Computed values

DFT-PBEsol run on Sr2Hg3ZnGa4 (P-4m2) finished: volume = 22 Å³ per atom
rev-vdW-DF2 run on Ge3Sc2Se3Te3 (R3m), at 2 GPa finished: volume = 25 Å³ per atom
rVV10 run on C6H2B2Cl2Se4 (P-1), at 2 GPa finished: volume = 17 Å³ per atom
GFN1-xTB (tight binding) run on Ga4NP3 (P3m1) finished: volume = 20 Å³ per atom